First-principles data

compound & case & method & remark & Si 2p3/2 core-electron binding energy (CEBE) from the adsorbate-free substrate's vacuum level on a scale anchored to one measured line [eV] & Si 2p3/2 relative binding energy (substrate line set to zero) [eV] \\
\hline
pristine p(2×2)-reconstructed Si(100) with buckled dimers & surface Si atom (bonded to 3 Si, and to S of the adsorbate; 0.5 Å below the adsorbate-free surface's top heavy atom; one of 2 alike) beside adsorbed atomic S, adsorbed at an areal density of 0.85/nm² & HSE06 ΔSCF on r2SCAN+rVV10 geometries & its lab check passed, but had no case like this & 104.45 & 0.15 \\